## MgN5Zr4(001) slab [I4/m]
the study of adsorption in BEEF-vdW (on RPBE's structures) results
spread of the adsorption energy of O over BEEF-vdW's ensemble: 0.43 eV

## Zr3Co4Ge4 [Immm], (121) surface
DFT-r2SCAN results
remark: on (121), next to Co and Zr
energy of H2's fragments side by side in r2SCAN: -0.61 eV

## MoNa3O4 [P-1]
r2SCAN+U results
remark: the magnetic order is undecided
lead of parallel spins over the best other order: 0.0 meV per magnetic atom

## Hf4NO [P21/c]
r2SCAN+rVV10 results
bulk modulus: 192 GPa

## As2GdPa [P4/mmm]
DFT-r2SCAN results
volume: 25 Å³/atom

## Sr16Ni15IrO48 [P-1]
r2SCAN+U results
remark: the magnetic order is undecided
net moment: 0.0 μB/atom

## BaRh3Sb2 [C2/m]
DFT-r2SCAN results
density: 8.99 g/cm³
energy above competing phases: 70 meV/atom
cohesive energy: 4.52 eV/atom
states at Fermi level: 0.54 per eV per atom

## PdAsS [Pbcn]
HSE06+D3 results
net moment: 0.0 μB/atom